Computed values

compound	space group	system	functional	remark	resistivity of a 5 nm wide square wire at 295 K [μΩ·cm]	resistivity of a 10 nm wide square wire at 295 K [μΩ·cm]	resistivity of a 20 nm wide square wire at 295 K [μΩ·cm]
Y2Rh3Ge	R-3m	(10-11) top surface, current in that plane and perpendicular to [01-1-1], single crystal with fully diffuse surfaces	r2SCAN + a Boltzmann size-effect model	not checked against measurements; its bulk resistivity comes from a calculation that missed its lab check	73.8	53.1	43.0
LuNi2Si2	I4/mmm	(001) top surface, current along [100], single crystal with fully diffuse surfaces	r2SCAN + a Boltzmann size-effect model	not checked against measurements; its bulk resistivity comes from a calculation that missed its lab check	47.2	33.6	26.8
SrAg2Si2	I4/mmm	(111) single crystal, in-plane transport perpendicular to [1-10], fully diffuse surface scattering (p = 0)	r2SCAN + a Boltzmann size-effect model	not checked against measurements; its bulk resistivity comes from a calculation that missed its lab check	30.9	19.3	13.4
YMgCu4	F-43m	(001) top surface, current in that plane and perpendicular to [110], single crystal with fully diffuse surfaces	r2SCAN + a Boltzmann size-effect model	not checked against measurements; its bulk resistivity comes from a calculation that missed its lab check	37.3	25.1	19.1